First-principles data

Within r²SCAN, Ca4GeP (P4/mmm, tetragonal) is found to have a shear modulus of 27.6 GPa, a Young's modulus of 68.2 GPa, a Poisson ratio of 0.24, a density of 2.57 g/cm³, a hydrostatic bulk modulus of 43.2 GPa and a universal anisotropy index of 0.70.